Calculated properties

crystal & symmetry & functional & result \\
\hline
CeYAc$_2$O$_6$ & #14 & r2SCAN+U & J$_s$ 0.069 T \\
Cr$_7$Se$_8$ & #12 & DFT-r2SCAN & J$_s$ 1.03 T; spin polarization ratio at the Fermi level 100 % \\
barium gadolinium fluoride & #15 & DFT-r2SCAN & J$_s$ 0.76 T \\
La6MgSi2 & Immm & DFT-r2SCAN & J$_s$ 0.033 T; spin polarization ratio at the Fermi level -3 % \\
LaBi$_2$O$_4$Se & #123 & DFT-r2SCAN & J$_s$ 0.079 T; spin polarization ratio at the Fermi level -96 % \\
K$_2$Pa(PO$_4$)$_2$ & #147 & DFT-r2SCAN & J$_s$ 0.052 T \\
CuMnI$_4$ & #82 & r2SCAN+U+rVV10 & J$_s$ 0.22 T; spin polarization ratio at the Fermi level 100 % \\
TiAgAl & #74 & DFT-r2SCAN & J$_s$ 0.34 T; spin polarization ratio at the Fermi level 16 % \\
Na2UMoO6 & No. 14 & r2SCAN+U & J$_s$ 0.18 T \\
Na2MgRhF8 & Cmmm & DFT-r2SCAN & J$_s$ 0.074 T \\
CuAmS$_2$ & #14 & DFT-r2SCAN & J$_s$ 0.90 T; spin polarization ratio at the Fermi level 100 % \\
CrCo$_3$ & #139 & DFT-r2SCAN & J$_s$ 0.34 T; spin polarization ratio at the Fermi level -71 % \\
HfZr$_2$Zn$_2$ & #127 & DFT-r2SCAN & J$_s$ 0.11 T; spin polarization ratio at the Fermi level -13 % \\
Rh12ZnB6 & No. 204 & DFT-r2SCAN & J$_s$ 0.094 T; spin polarization ratio at the Fermi level 19 % \\
Ni$_3$PtO$_6$ & #14 & r2SCAN+U & J$_s$ 0.47 T; spin polarization ratio at the Fermi level 100 % \\
Mg$_6$CoGa$_2$ & #44 & DFT-r2SCAN & J$_s$ 0.067 T; spin polarization ratio at the Fermi level -9 % \\
Cs$_3$Li$_2$CeBr$_8$ & #164 & r2SCAN+U & J$_s$ 0.021 T \\
Sc$_2$NiPd$_5$ & #55 & DFT-r2SCAN & J$_s$ 0.065 T; spin polarization ratio at the Fermi level -54 % \\
BaFeSi$_3$ & #107 & DFT-r2SCAN & J$_s$ 0.24 T; spin polarization ratio at the Fermi level -36 % \\
LaCe$_3$O$_4$Br$_4$ & #38 & r2SCAN+rVV10 & J$_s$ 0.14 T \\
Ca$_6$Ga$_2$Al & #71 & DFT-r2SCAN & J$_s$ 0.016 T; spin polarization ratio at the Fermi level 28 % \\
Mn$_2$Pt$_9$Bi & #123 & DFT-r2SCAN & J$_s$ 0.62 T; spin polarization ratio at the Fermi level 15 % \\
Sc$_2$Sn & #62 & DFT-r2SCAN & J$_s$ 0.022 T; spin polarization ratio at the Fermi level 41 % \\
Tl$_2$Zn$_3$RhF$_{12}$ & #12 & DFT-r2SCAN & J$_s$ 0.040 T \\
CrVO3 & P1 & r2SCAN+U & J$_s$ 0.23 T \\
FeV5(PO4)6 & P1 & r2SCAN+U & J$_s$ 0.082 T \\
RbScPuCl$_6$ & #163 & r2SCAN+rVV10 & J$_s$ 0.24 T \\
NaVCl$_4$ & #15 & r2SCAN+U+rVV10 & J$_s$ 0.16 T \\
Pu$_2$Ti$_2$O$_5$S$_2$ & #139 & DFT-r2SCAN & J$_s$ 0.69 T; spin polarization ratio at the Fermi level 91 % \\
Li$_{14}$Tc$_2$N$_9$ & #147 & DFT-r2SCAN & J$_s$ 0.046 T; spin polarization ratio at the Fermi level 98 % \\
Zr$_2$Cr$_3$Mn & #12 & DFT-r2SCAN & J$_s$ 0.002 T; spin polarization ratio at the Fermi level 0.0 % \\
SrCo4Ga8 & I4/mmm & DFT-r2SCAN & J$_s$ 0.32 T; spin polarization ratio at the Fermi level -28 % \\